trigonal Hf$_5$Si$_3$ (space group P$\bar{3}$1m), palladium on the hafnium site (PdHf) (15-fold site), substitution level 1/30
functional: r2SCAN+SOC
remark: doubtful: it includes the strain energy of another functional's geometry
ΔE$_{sub}$: 1.2 eV

hexagonal ZnNaP (space group P6$_3$/mmc), neutral krypton interstitial ($\mathrm{Kr_{i}}$), 24-atom supercell, referenced to the pure elements
functional: MACE-MPA-0 (machine-learned potential)
formation energy: 1.3 eV

RuCuZn2 (space group Fm-3m), (110) surface, 6.2 Å film
functional: N12
remark: doubtful: it includes the strain energy of another functional's geometry
E$_{surf}$: 1.7 J/m2

(010)-oriented monoclinic Zn$_4$SSe$_3$ surface (space group Cm), film 7.9 angstroms in thickness
functional: HSE
E$_{surf}$: 0.4 J/m2

tetragonal Bi$_5$InCa$_2$ (space group I4/mmm), neutral indium interstitial ($\mathrm{In_{i}}$), 32-atom supercell, referenced to the pure elements
functional: AM05
remark: doubtful: it includes the strain energy of another functional's geometry
formation energy: 1.1 eV

ferropseudobrookite (ferrous dititanate), nitrogen on the oxygen site (NO) (next to 1 Fe and 3 Ti), substitution level 1/30
functional: r2SCAN+rVV10
net μ$_{spin}$ per cell: 25 Bohr magnetons
largest on-site spin moment: 3.676 Bohr magnetons

rhombohedral Nb$_2$Ta$_2$HfC$_5$ (space group R$\bar{3}$m), neutral niobium-site vacancy (VNb), 40-atom supercell, referenced to the pure elements
functional: GGA-PBEsol
formation energy: 6.0 eV

rhombohedral Ti$_4$HfC$_2$N$_3$ (space group R3m), neutral hafnium-site vacancy (VHf), simulation box of 40 atoms
functional: r²SCAN
average outward breathing displacement of the defect's nearest neighbours: 0.068 Å
largest atomic shift in the host crystal: 0.096 Å

Cd2SeTe (space group I-42d), Bi substituting for Te, 1 in 8
functional: r²SCAN
length of lattice vector a: 6.313 Å
length of lattice vector c: 12.87 Å
average distance from the dopant site to its 4 nearest neighbors: 2.863 Å
ΔV$_{atom}$/V$_{atom}$: 0.394 %

orthorhombic W$_3$MoSi$_4$Ge$_4$ (space group Immm)
functional: PET-OMat-S (machine-learned potential)
speed of sound (shear waves, polycrystal): 3.711 km/s
Debye temperature Θ$_D$ from the average sound velocity: 500.2 K

(010)-oriented orthorhombic Al$_4$InAs$_3$Sb$_2$ surface (space group Imm2), film 6.3 angstroms in thickness
functional: HSE
E$_{vac}$ − E$_{VBM}$: 5.3 eV

tetragonal tantalum(IV) oxide (space group I4$_1$/a), scandium on the tantalum site (ScTa), substitution level 1/8
functional: r²SCAN
length of lattice vector a: 9.667 Å
length of lattice vector c: 6.030 Å
average distance from the dopant site to its 6 nearest neighbors: 2.116 Å
ΔV$_{atom}$/V$_{atom}$: 0.738 %

(100)-oriented monoclinic Au$_6$Pd$_3$Mn$_2$ surface (space group C2/m), film 8.6 angstroms in thickness
functional: WC
WF: 4.7 eV

trigonal ZrPt$_3$TeSe$_7$ (space group P3m1), neutral zirconium interstitial ($\mathrm{Zr_{i}}$), 36-atom supercell, referenced to the pure elements
functional: HSE06+D3(BJ)
remark: doubtful: it includes the strain energy of another functional's geometry
formation energy: -1.6 eV

cubic tungsten(IV) oxide (space group Fm$\bar{3}$m)
functional: OFR2
N(E) within ~0.2 eV of E$_F$: 1.497 states/eV per atom
mean magnitude of the group velocity on the Fermi surface: 1.986 10⁵ m/s

Sr2Cu2GeSi (space group P4mm)
functional: r²SCAN
calculated energy gap: 0.0 eV